Simulation summary

[PET-OMat-S (machine-learned potential)] SrNbO3 (P4/mbm), +1.6% uniaxial strain along [001], other dimensions held: E_strained − E_unstrained = 3.250 meV/atom, axial stress under uniaxial loading (tensile positive) = 4.717 GPa
[PET-OMat-S (machine-learned potential)] Mg2CdZn3O6 (Pmmm), -0.8% biaxial strain in the (001) plane: E_strained − E_unstrained = 1.230 meV/atom, mean in-plane stress σ∥ (positive = tensile) = -2.319 GPa
[r2SCAN] Mg3Al4 (C2/m), +2% biaxial strain in the (001) plane (remark: doubtful: it includes the strain energy of another functional's geometry): E_strained − E_unstrained = 0.055 meV/atom
[PBE] TlIn3SbBi3 (Amm2), -1.5% biaxial strain in the (001) plane: E_strained − E_unstrained = 2.209 meV/atom, mean in-plane stress σ∥ (positive = tensile) = -0.782 GPa
[Tersoff (force field)] Ge2Si (C2/m), +0.5% biaxial strain in the (010) plane: E_strained − E_unstrained = 0.627 meV/atom, mean in-plane stress σ∥ (positive = tensile) = 0.909 GPa
[PET-OMat-S (machine-learned potential)] carborundum (P3m1), +0.75% biaxial strain in the (0001) plane: E_strained − E_unstrained = 2.071 meV/atom, mean in-plane stress σ∥ (positive = tensile) = 4.151 GPa
[PET-OMat-S (machine-learned potential)] AuCuSn2 (P-6m2), -1% uniaxial strain along [1-100]: E_strained − E_unstrained = 0.337 meV/atom, axial stress under uniaxial loading (tensile positive) = -0.489 GPa
[PBE] TaWMo2Si8 (I-4m2), +1% biaxial strain in the (001) plane: E_strained − E_unstrained = 3.690 meV/atom, mean in-plane stress σ∥ (positive = tensile) = 4.278 GPa